Computed values

At the DFT (PBE) level, monoclinic HfNbO₄ in C2/m shows an E_f of -3.00 eV per atom.
At the optB88-vdW level, cubic BrF₆K₂Te in Fm3̄m shows a volume per atom of 23.4 Å³/atom.
At the r2SCAN meta-GGA level, FeB-type TiSi in Pnma (+3% uniaxial strain along [010]) (remark: without LO-TO splitting) shows a highest phonon wavenumber at q = 0 (without LO–TO splitting) of 440 1/cm.
At the optB88-vdW level, orthorhombic ordered GeS₀.₅Se₀.₅ in Pmn2₁ (external pressure of 1.5 GPa) shows a volume per atom of 22.7 Å³/atom.